Simulation summary

pristine rhodium (111) substrate, surface Rh atom (bonded to 9 Rh, and to N and Ta of the adsorbate; 0.3 Å above the adsorbate-free surface's top heavy atom) beside intact adsorbed Ta(NMe2)5, surface coverage 1.01 nm⁻² | r²SCAN ΔSCF on r²SCAN+rVV10 geometries (remark: its lab check passed, but had no case like this; at best metastable, as a reacted form is lower) | core-level Rh 3d5/2 binding energy (from the Fermi level, calibrated to one measured line): 307.25 eV | core-level Rh 3d5/2 binding-energy shift (relative to the substrate's own line): 0.03 eV | initial-state part of the Rh 3d5/2 shift (relative to the substrate's own line): -0.19 eV | final-state (screening) part of the Rh 3d5/2 shift (relative to the substrate's own line): 0.22 eV